Computed values

* pristine Mo(110), surface Mo atom (bonded to 10 Mo, and to Cl of the adsorbate; level with the adsorbate-free surface's top heavy atom; one of 5 alike) beside the adsorbed product of the step TiCl4 → TiCl3* + Cl*, coverage 0.89 × 10¹⁴ cm⁻²: PBEsol ΔSCF on r2SCAN+rVV10 geometries (remark: its lab check passed, but had no case like this; the product may have lower forms) Mo 3d5/2 core-level binding energy (CLBE, Fermi-level reference, aligned to one measured peak) 227.74 eV, molybdenum 3d5/2 core-electron binding energy shift (ΔCEBE) from the same level in the substrate -0.16 eV